[vdW-DF] Ag2CdS2 (P21/c): volume = 22.7 Å³ per atom
[DFT-LDA] orthorhombic MnBBiO (No. 26): density of states within about 0.4 eV of the Fermi level = 0.460 states/eV per atom, largest spin moment on one atom = 3.510 μB
[PET-OMat-S (machine-learned potential)] tetragonal ordered InP0.4As0.6 (No. 119), +0.8% biaxial strain parallel to (110): volume = 28.5 Å³ per atom
[GGA-PBEsol] rhombohedral Pb2CdSnS4 (No. 166): lowest optical phonon at the zone centre (negative if imaginary) = 41.82 cm⁻¹
[HSE] cubic Zr4Cu3Ni5Sn4 (No. 215): density of states within about 0.4 eV of the Fermi level = 0.246 states/eV per atom
[TASK] Sc2In2AlN5 (R3m): mean electron effective mass = 0.49 electron masses
[HSE] trigonal ordered Zn0.5Hg0.5S0.5Se0.5 (No. 156): calculated band gap = 1.30 eV
[r²SCAN] hexagonal W3GaC2 (No. 194), at 16 GPa: volume = 11.7 Å³ per atom